Simulation summary

When ordered Cu₂HgSi₀.₅Ge₀.₅S₄ (space group Amm2, no. 38) is calculated with SevenNet-l3i5 (machine-learned potential), the lowest optical phonon at the zone centre (negative if imaginary) is 38.04 cm⁻¹.

When intermetallic TaPt₂Pd (space group Pmmn, no. 59) is calculated with SevenNet-l3i5 (machine-learned potential), the lowest optical phonon at the zone centre (negative if imaginary) is 63.58 cm⁻¹.

We ran LDA on intermetallic WFe₂Pt (space group I4̄m2, no. 119) and found that its lowest optical phonon at the zone centre (negative if imaginary) is 151.9 cm⁻¹.

We ran MACE-MPA-0 (machine-learned potential) on Mg5CrNi2O8 (space group P4/mmm) and found that its lowest optical phonon at the zone centre (negative if imaginary) is 147.2 cm⁻¹.

When ZrTaBSn (space group P3m1, no. 156) is calculated with PET-MAD-S 1.6 (machine-learned potential), the lowest optical phonon at the zone centre (negative if imaginary) is 34.49 cm⁻¹.

We ran r²SCAN on ordered CdHf₀.₅Zr₀.₅N₂ (space group P2/m, no. 10) and found that its lowest optical phonon at the zone centre (negative if imaginary) is 68.03 cm⁻¹, its mean electronic relative permittivity is 8.717 and its long-wavelength refractive index (mean over directions) is 2.952.

We ran PBEsol on ordered Ta₀.₅Nb₀.₅Pd₂ (space group Cmmm, no. 65) and found that its lowest optical phonon at the zone centre (negative if imaginary) is -25.86 cm⁻¹.

We ran Stillinger-Weber (force field) on Hg₇S₂Te₅ (space group R3m, no. 160) and found that its lowest optical phonon at the zone centre (negative if imaginary) is 17.00 cm⁻¹.